reaction Rh(hfac)(CO)* → Rh(hfac)* + CO* on Rh(211), hfac: hexafluoroacetylacetonate by RPBE//rev-vdW-DF2 → activation barrier from the adsorbed reactant 0.09 eV
bond scission of adsorbed SiH2Cl that gives SiHCl* and H* on molybdenum (321) by r2SCAN+rVV10//rev-vdW-DF2 (remark: the same calculation in rev-vdW-DF2 missed its lab check) → activation barrier from the adsorbed reactant 0.12 eV
*Ru(C6H6) → *Ru + *C6H6 on Ru(10-11) by r2SCAN+rVV10//rev-vdW-DF2 (remark: the same calculation in rev-vdW-DF2 missed its lab check; an earlier saddle may be higher) → activation barrier from the adsorbed reactant 0.24 eV